Simulation summary

HSE06 on r²SCAN geometries predicts that an O atom (neighbours Ga at 1.85 Å (which has 5 O), Zn at 1.97 Å (5 O), Zn at 1.98 Å (5 O); 2.31 Å from the defect) with the most spin in its sphere at interstitial H (charge 0; as H on metal; nearest metals Zn at 1.8 Å, Zn at 1.8 Å, Zn at 2.8 Å, Ga at 3.1 Å and Ga at 3.1 Å) in low-density a-InGaZnO4 (ρ = 5.53 g/cm³) (remark: a learned potential made the glass; the structure isn't a minimum in HSE06; this form is never the stable one in HSE06) has an isotropic ¹⁷O hyperfine coupling of -32.0 MHz, a principal ¹⁷O hyperfine value (smallest in size) of 10.0 MHz, a principal ¹⁷O hyperfine value (middle in size) of 11.0 MHz and a principal ¹⁷O hyperfine value (largest in size) of -117 MHz.